Simulation summary

Crystal	Space group	Functional	Calculated E_g^SOC [eV]
hexagonal Zr5Pb3As	P6_3/mcm	r2SCAN	0.00